Simulation summary

## Sr$_4$AsI$_5$ (space group #12)
HSE06 results
Sr-site bond length averaged over the 6 nearest neighbours: 3.302 Å

## SrPtAs$_2$O$_8$ (space group #12), on the lattice of BaPtAs2O8
r2SCAN results
Sr-site bond length averaged over the 6 nearest neighbours: 2.718 Å

## strontium pyrovanadate (space group #12)
r2SCAN results
Sr-site bond length averaged over the 6 nearest neighbours: 2.510 Å

## SrPb$_2$SnTe$_4$ (space group #10)
r2SCAN results
Sr-site bond length averaged over the 6 nearest neighbours: 3.299 Å